According to MACE-MPA-0 (machine-learned potential), Ag2CuIn (P4/mmm) has a heat of formation of 0.03 eV atom⁻¹. According to PBE, BaO6SrZr2 (Amm2) has an electron band mass of 0.53 m0.